PBEsol + Landauer transport predicts that the fcc Cu Σ5(001) twist GB with H solute (interstitial site, solute coverage 3.13 atoms/nm²) (remark: the same calculation in r2SCAN missed its lab check on pure metals' clean boundaries; may not be converged) has a RA_doped − RA_clean of 0.068 fΩ m².

r2SCAN + Landauer transport predicts that the fcc Ir Σ5(001) twist GB with Sn solute (substitutional (Ir replaced), solute loading 1.35 atoms per nm²) (remark: this method missed its lab check on pure metals' clean boundaries; may not be converged) has a RA_doped − RA_clean of 0.136 fΩ m², an areal resistance of 0.740 fΩ m², an electron reflection coefficient R (mean) of 60.0 % and a conductance per area from the Landauer formula of 0.8109 ×10¹⁵ S/m².

LAK + Landauer transport predicts that Ru at the Σ3 [11̄0] symmetric tilt grain boundary with (111) boundary plane in bcc W (substitutional (W replaced), solute loading 5.75 atoms per nm²) (remark: the same calculation in r2SCAN missed its lab check on pure metals' clean boundaries; may not be converged) has a RA_doped − RA_clean of 1.33 fΩ m², an areal resistance of 3.01 fΩ m², an electron reflection coefficient R (mean) of 68.9 % and a conductance per area from the Landauer formula of 0.2291 ×10¹⁵ S/m².

r2SCAN + Landauer transport predicts that Mg at the Σ3(111)[11̄0] coherent twin boundary in fcc Rh (substitutional (Rh replaced), solute loading 1.33 atoms per nm²) (remark: this method missed its lab check on pure metals' clean boundaries; may not be converged) has a RA_doped − RA_clean of 0.0788 fΩ m², an areal resistance of 0.152 fΩ m², an electron reflection coefficient R (mean) of 25.2 % and a conductance per area from the Landauer formula of 1.654 ×10¹⁵ S/m².

PBEsol + Landauer transport predicts that substitutional W on the Ru site at the Σ7(321)[1̄11] symmetric tilt grain boundary in CsCl-type RuAl (3.0 solute atoms/nm²) (remark: the same calculation in r2SCAN missed its lab check on pure metals' clean boundaries; the solute changed the boundary's structure; may not be converged) has a RA_doped − RA_clean of 0.47 fΩ m², an areal resistance of 1.53 fΩ m², an electron reflection coefficient R (mean) of 67.7 % and a conductance per area from the Landauer formula of 0.4414 ×10¹⁵ S/m².